[GFN1-xTB (tight binding)] trigonal TaWMo2Se8 (P3m1): volume per atom = 19.3 Å³ per atom
[PBE] tetragonal Li2NiH4 (I4/mmm), on the lattice of Li2PdH4: calculated band gap = 0.46 eV
[MACE-MPA-0 (machine-learned potential)] trigonal Al3Nb3C4 (P3m1): volume per atom = 12.7 Å³ per atom
[r²SCAN] tetragonal LiAu2P2 (I4/mmm): E_form = -0.12 eV per atom
[vdW-DF-cx] SnGeO3 (C2/m), +1.5% biaxial strain in the (001) plane: volume per atom = 13.6 Å³ per atom
[PBE] Zn4Bi2S (P4/mmm): volume per atom = 25.5 Å³ per atom
[PBE] w-BN (P63mc), -1.5% biaxial strain in the (0001) plane: relative change in the (0001) interplanar spacing = 0.175 %
[PBEsol+SOC] rock-salt InAs: N(E) within ~0.2 eV of EF = 0.570 states/eV per atom, average vF = 8.169 10⁵ m/s
[LDA] GeSiN2O (Cm), -2.25% biaxial strain in the (100) plane: direction-averaged hole mass mh (harmonic mean) = 1.849 mₑ
[LDA] hexagonal BiSe (P63mc) (remark: doubtful): average vF = 4.539 10⁵ m/s
[PBE+D3] tetragonal SnCdO2 (P4mm): volume per atom = 18.2 Å³ per atom
[PBE] B2 LaMg (Pm-3m), -1% biaxial strain in the (110) plane: D_calc = 4.415 g/cm^3, average nearest-neighbour interatomic distance = 3.400 Å, minimum distance from Mg to its nearest neighbors = 3.400 Å, longest center-to-vertex distance in the Mg coordination polyhedron = 3.433 Å, relative change in the (110) interplanar spacing = 0.451 %
[PBE] body-centered cubic Ru: N(E) within ~0.2 eV of EF = 2.012 states/eV per atom, average vF = 3.601 10⁵ m/s
[PBE] trigonal InGa2BP4 (P3m1): E_form = -0.14 eV per atom
[PBE] tetragonal PbAl2TiO6 (I-42m) (remark: doubtful): direction-averaged hole mass mh (harmonic mean) = 0.869 mₑ
[LDA] trigonal GaInAsBi (P3m1), +2% biaxial strain in the (11-20) plane: calculated band gap = 0.00 eV